When AuNiO₂ (space group R3̄m) is calculated with r2SCAN+U, the unscreened plasma energy of the conduction electrons is 4.40 eV, the lowest principal unscreened plasma frequency is 3.37 eV, the first (lowest) plasmon energy is 1.82 eV, the width of the transparency window above the plasmon is 0.00 eV, the solar absorptance α_s (opaque) is 54 % and the T_lum (film thickness 10 nm) is 75 %. We ran r2SCAN on Zr8Sn2Sb (space group C2/m) and found that its unscreened plasma energy of the conduction electrons is 2.55 eV, its lowest principal unscreened plasma frequency is 2.10 eV, its first (lowest) plasmon energy is 16.56 eV, its plasmonic quality factor −ε_1/ε_2 at 633 nm is 0.04, its solar absorptance α_s (opaque) is 43 % and its T_lum (film thickness 10 nm) is 22 %.